{"compound": "BaCaGdNbO6(010)", "space_group": "P222", "method": "r²SCAN", "surface energy [J/m2]": 1.05}
{"compound": "Pd2Ag", "space_group": "I4/mmm", "system": "(105) surface", "method": "r²SCAN", "surface energy [J/m2]": 1.47}
{"compound": "MnRh6Zn5(110)", "space_group": "Cmmm", "method": "r²SCAN", "surface energy [J/m2]": 2.14}
{"compound": "GaTa2(312)", "space_group": "I4/mcm", "method": "r²SCAN", "surface energy [J/m2]": 2.64}
{"compound": "D8m Cr5Si3(110)", "system": "nonmagnetic calculation", "method": "PBEsol", "surface energy [J/m2]": 2.61}
{"compound": "wurtz-stannite CdLi2S4Sn(010)", "method": "r2SCAN+rVV10", "surface energy [J/m2]": 0.34}
{"compound": "Ba3LaO4(11-1)", "space_group": "C2/m", "method": "r²SCAN", "surface energy [J/m2]": 0.44}
{"compound": "Pt5Se8(211)", "space_group": "F-43m", "method": "r²SCAN", "surface energy [J/m2]": 0.58}
{"compound": "PrRhSi2(131)", "space_group": "Cmcm", "method": "r²SCAN", "surface energy [J/m2]": 1.40}
{"compound": "sodium sulfocyanate(011)", "space_group": "Pnma", "method": "r²SCAN", "surface energy [J/m2]": 0.13}
{"compound": "C8F12PtS4(100)", "space_group": "P2_1/c", "method": "r2SCAN+D4", "surface energy [J/m2]": 0.11}
{"compound": "GeSnTb(010)", "space_group": "Cmcm", "method": "r2SCAN+rVV10", "surface energy [J/m2]": 0.97}